Calculated properties

Pd3Pt2Si4 (P3m1), at 2.5 GPa
functional: LDA
DOS within ~0.2 eV of EF: 0.391 states/eV per atom

Mo2V5Ti (I4/mmm)
functional: LDA
DOS within ~0.2 eV of EF: 1.593 states/eV per atom

Ti (R-3m), +1.6% uniaxial strain along [1-100], other dimensions held
functional: PBEsol
DOS within ~0.2 eV of EF: 1.265 states/eV per atom
⟨vF⟩: 2.726 10⁵ m/s
strain energy Es: 1.585 meV/atom
stress along the uniaxial loading direction (positive for tension): 2.654 GPa

FeZr2Hf4As2 (Amm2), -2% uniaxial strain along [010]
functional: LDA
DOS within ~0.2 eV of EF: 0.936 states/eV per atom

Fe3CrTe4 (P-43m)
functional: v2-sregTM
DOS within ~0.2 eV of EF: 1.021 states/eV per atom
degree of spin polarisation around EF: -65.89 %
highest spin magnetic moment among all atomic sites: 2.509 Bohr magnetons

HfFe6Ir (P4/mmm)
functional: PBEsol
DOS within ~0.2 eV of EF: 0.720 states/eV per atom
degree of spin polarisation around EF: -0.54 %
highest spin magnetic moment among all atomic sites: 2.564 Bohr magnetons
orbital moment m_orb of the most strongly magnetic element: 0.076 Bohr magnetons

Al2Rh4FeIn (P4/mmm)
functional: LDA
remark: not the ground state
DOS within ~0.2 eV of EF: 0.654 states/eV per atom
degree of spin polarisation around EF: -64.27 %
highest spin magnetic moment among all atomic sites: 3.078 Bohr magnetons

Mo2Mn5 (I4/mmm)
functional: r2SCAN
remark: doubtful
DOS within ~0.2 eV of EF: 0.998 states/eV per atom
degree of spin polarisation around EF: -23.88 %
highest spin magnetic moment among all atomic sites: 3.832 Bohr magnetons